Calculated properties

At the DFT-r2SCAN level, Mn2NbSc [P4/mmm] shows a cell volume per atom of 17.6 Å^3/atom.